{"compound": "amorphous InGaZnO4 cooled from the melt at 270 K/ps", "system": "metal with a share of the trapped electrons at interstitial H (charge -1; with two electrons trapped on metals)", "method": "r2SCAN", "remark": "such values missed their lab check, which had only other elements; a learned potential made the glass; some sites may ionize in a larger cell; some sites aren't minima in HSE06; some sites include a lasting rearrangement of the glass; most sites are probably less stable than at charge +1", "size of the quadrupole coupling C_Q of ¹¹⁵In (mean over the 4 sites where it's bonded to 5 O) [MHz]": 246}
{"compound": "In-Ga-Zn oxide (amorphous, 10:1:1 metal atomic ratio)", "system": "metal atom (of those within 4 Å) whose 1s level changes most at an O vacancy (charge +2)", "method": "HSE06 on r2SCAN geometries", "remark": "such values missed their lab check, which had only other elements; a learned potential made the glass; some sites aren't minima in HSE06; some sites include a lasting rearrangement of the glass", "size of the quadrupole coupling C_Q of ¹¹⁵In (mean over 16 sites where that is In) [MHz]": 293, "size of the quadrupole coupling C_Q of ¹¹⁵In (lowest of 16 sites where that is In) [MHz]": 101, "size of the quadrupole coupling C_Q of ¹¹⁵In (highest of 16 sites where that is In) [MHz]": 578, "scatter (1σ) of the size of the quadrupole coupling C_Q of ¹¹⁵In (over 16 sites where that is In) [MHz]": 136}
{"compound": "amorphous InZnO_x (In/Zn = 1/1)", "system": "nearest metal to an H on metal at an O vacancy holding one H (charge +1)", "method": "r2SCAN", "remark": "such values missed their lab check, which had only other elements; a learned potential made the glass; some sites include a lasting rearrangement of the glass", "size of the quadrupole coupling C_Q of ¹¹⁵In (mean over 6 sites where that is In) [MHz]": 216, "size of the quadrupole coupling C_Q of ¹¹⁵In (lowest of 6 sites where that is In) [MHz]": 160, "size of the quadrupole coupling C_Q of ¹¹⁵In (highest of 6 sites where that is In) [MHz]": 259, "scatter (1σ) of the size of the quadrupole coupling C_Q of ¹¹⁵In (over 6 sites where that is In) [MHz]": 39}
{"compound": "In-Ga-Zn oxide (amorphous, 2:1:2 metal atomic ratio)", "system": "metal with a share of the trapped electrons at an O vacancy (charge 0)", "method": "HSE06 on r2SCAN geometries", "remark": "such values missed their lab check, which had only other elements; a learned potential made the glass; some sites may ionize in a larger cell", "size of the quadrupole coupling C_Q of ¹¹⁵In (mean over 12 sites where that is In) [MHz]": 221, "size of the quadrupole coupling C_Q of ¹¹⁵In (lowest of 12 sites where that is In) [MHz]": 68, "size of the quadrupole coupling C_Q of ¹¹⁵In (highest of 12 sites where that is In) [MHz]": 394, "scatter (1σ) of the size of the quadrupole coupling C_Q of ¹¹⁵In (over 12 sites where that is In) [MHz]": 110, "size of the quadrupole coupling C_Q of ¹¹⁵In (mean over the 7 sites where it's bonded to 4 O) [MHz]": 211, "size of the quadrupole coupling C_Q of ¹¹⁵In (mean over the 3 sites where it's bonded to 5 O) [MHz]": 152}